DFT results

Within transition-state theory on rev-vdW-DF2//r2SCAN+rVV10, MoO2Cl2 adsorbed on a full inhibitor layer of iodoethane (bound by EtI + H* → C2H5* + HI; 4.5 per nm²), less one molecule per cell, on amorphous Al2O3 with 7.2 OH/nm² (slab cell with a surface area of 1.11 nm²) (remark: not checked against measurements; one patch of a glass that a learned potential made; the slab has a lower form; with estimated vibrations) is found to have an activation energy for molecular desorption from the Arrhenius equation at 400 °C of 0.82 eV, a common logarithm of k_des in s⁻¹ for the molecularly adsorbed species leaving intact at 250 °C of 9.9, a common logarithm of k_des in s⁻¹ for the molecularly adsorbed species leaving intact at 400 °C of 11.6 and a common logarithm of k_des in s⁻¹ for the molecularly adsorbed species leaving intact at 550 °C of 12.8.
Within r2SCAN+rVV10, HfO2 (polar orthorhombic Pca2₁) doped with Yb on 6.25% of the cation sublattice and charge-balanced by vacancies on 1.56% of O sites (zero stress, single Hf30Yb2O63 SQS cell, homogeneous polarization switching with polar and spacer layers interchanged) is found to have a mean displacement of the anion sublattice relative to the cation sublattice of 0.544 Å and a Z* of an anion averaged over its travel of -1.94 e.
gaseous MoHCl4 was studied in PBE0-D3(BJ), where its Mo-H bond distance, center to ligand equals 1.648 Å, its shortest Mo–Cl bond distance between the central atom and a ligand equals 2.219 Å, its maximum Mo-Cl distance between the central atom and its ligands equals 2.266 Å, its intrinsic atomic orbital charge on the central Mo equals 1.09 e and its net atomic charge of the central molybdenum atom by Bader partitioning equals 1.91 e.
Within LAK on r2SCAN geometries, an O atom (bonded to 1 In, 1 Ga and 2 Zn at 1.80 to 2.34 Å) in InGaZnO4 (amorphous, low density, 5.24 g/cm³) (defect-free, melt-quenched sample 5) (remark: such values missed their lab check; a learned potential made the glass; the sign means little, as η is near 1) is found to have an oxygen-17 quadrupolar coupling C_Q of -3.10 MHz.
gaseous Ta(O)H⁺ (doublet, cation of: hydridooxotantalum) was studied in ωB97X-D3(BJ) (remark: a ground state's spin is unsure), where its d(Ta–O) equals 1.658 Å, its d(Ta–H) equals 1.738 Å and its H-Ta-O bond angle equals 98 degrees.
Within transition-state theory on rev-vdW-DF2//r2SCAN+rVV10, HfCl4 adsorbed on a full inhibitor layer of bis(dimethylamino)dimethylsilane (bound by SiMe2(NMe2)2 + H* → SiC4H12N* + C2H7N; 2.3 per nm²), less one molecule per cell, on hydroxylated monoclinic ZrO2(-111), with 4.5 bridging OH per nm² (1.33 nm² cell, gas at 10 Pa) (remark: not checked against measurements; with estimated vibrations) is found to have a log₁₀ of the equilibrium fractional surface coverage of the undissociated molecule at 250 °C, reactions excluded of 0.0.
the gas-phase DI channel e⁻ + CrOCl3 → 2e⁻ + CrOCl2⁺ + Cl was studied in CCSD(T)//ωB97X-D3(BJ) (remark: not checked against measurements; some of this molecule's thresholds have a large triples correction; spin-contaminated), where its thermochemical onset at 0 K equals 12.74 eV.
The reaction SiMe3(NMe2) → C5H14NSi* + H* (by C-H scission; SiMe3(NMe2) = (dimethylamino)trimethylsilane) on bare Mo(110) (1.12 nm² cell, gas at 10 Pa) was studied in transition-state theory on r2SCAN+rVV10 (remark: this method missed its lab check on sticking probabilities), where its Arrhenius activation energy at 250 °C, relative to the adsorbed state equals 0.30 eV, its log10(ν / s⁻¹) of the reaction out of the adsorbed state at 250 °C equals 12.0, its log10 of the rate constant from the adsorbed state in s⁻¹ at 250 °C equals 9.1, its log10 of the rate constant of the reverse reaction in s⁻¹ at 250 °C equals -0.2 and its log10 of the reactive sticking probability at 250 °C equals 0.0.
Within HISS, interstitial O near the a-SiO2/a-InGaZnO4 interface (1.1 Å from interface 2 in a-InGaZnO4, bonded to 3 In for q = +2 and to 1 Ga + 2 Zn for q = -2, EF at the VBM of a-InGaZnO4, relative to O2 molecules) (remark: one site in one model; the defect moves or rebonds away from this site; not converged with the cell's size; not checked against measurements) is found to have an E_form(q = +2) of -1.96 eV.
the gas-phase dissociative electron attachment e⁻ + (CH2SiCl2)2 → C2H4Cl3Si2⁻ (SMILES Cl[Si]1C[Si](Cl)(Cl)C1) + Cl (parent molecule: 1,1,3,3-tetrachloro-1,3-disilacyclobutane) was studied in B2GP-PLYP-D3(BJ)//ωB97X-D3(BJ) (remark: not checked against measurements), where its thermochemical onset at 0 K equals 2.37 eV.
Within DFT (r2SCAN), a free-standing 1.1 nm thick (111) film of Rh (Fm-3m) (5 atomic layers, with 8 N atoms/nm² adsorbed in an ordered layer on the top face) (remark: magnetic here, unlike the bulk, perhaps spuriously; functionals differ widely on its moments; the adsorbed layer is unstable against desorbing as molecules) is found to have a maximum atomic magnetic moment of 0.46 Bohr magnetons, an algebraically smallest magnetic moment on any atom (largest moment defined as positive) of -0.13 Bohr magnetons and a net total of the atom-resolved magnetic moments (11-atom cell) of 0.82 Bohr magnetons.
Within ωB97M-V//r2SCAN+rVV10, the reaction Zr* + 4 F* + SiCl4(g) → Zr vacancy + ZrF3Cl(g) + SiFCl3(g) at a top Zr atom (originally bonded to 6 F) on amorphous-state ZrF4 (A = 1.39 nm² per surface cell) (remark: r2SCAN+rVV10 missed its lab check on which materials etch; one site of one small amorphous model) is found to have an overall reaction energy per atom removed of 2.67 eV.
Within HSE06 ΔSCF on r2SCAN+rVV10 geometries, a surface Hf atom (bonded to 6 O, and to F of the adsorbate; 3.3 Å below the adsorbate-free surface's top heavy atom) beside intact adsorbed BF3 on amorphous HfO2 with 6.7 OH groups/nm² (adsorbed at a surface density of 0.84 × 10¹⁴ per cm²) (remark: its lab check passed, but had no case like this; one small patch, and a learned potential made the glass; its calibration, in a metal, may not carry over; a bond of the surface opens; less sure for a transition metal in a compound) is found to have a Hf 4f7/2 core-electron binding energy (CEBE) from the adsorbate-free substrate's vacuum level on a scale anchored to one measured line of 20.94 eV.
Within r2SCAN+rVV10 on r2SCAN geometries, an extra K atom in amorphous SiOCN with 11% H (charge +1, mean over cells) (remark: not checked against measurements; the glass is a bond-switching model) is found to have a ΔE‡ for 10 Å migration from the lowest-energy site of 1.13 eV.
Within r2SCAN+rVV10, a surface Si atom (bonded to H and 2 Si, and to Ru of the adsorbate; 0.4 Å above the adsorbate-free surface's top heavy atom) beside the adsorbed product of the step Si-H* + RuCp2 → Si-Ru(C5H5)* + CpH on hydrogen-passivated Si(100)-2×1 surface with a single H on every dimer atom (adsorbed at a surface density of 0.85 × 10¹⁴ per cm²) (remark: the product may have lower forms) is found to have a Si–H bond length of 1.51 Å, a Si-Si bond length (min) of 2.39 Å, a longest Si–Si bond length of 2.41 Å and a length of the Si-Ru bond to the adsorbed species of 2.37 Å.
a free pair of neutral silver and iodine atoms (energies in the center-of-mass system, collision at zero impact parameter, lowest state found) was studied in scalar-relativistic r2SCAN (remark: not checked against measurements), where its minimum approach distance at an energy of 1000 eV equals 0.726 Å and its minimum approach distance at an energy of 3000 eV equals 0.524 Å.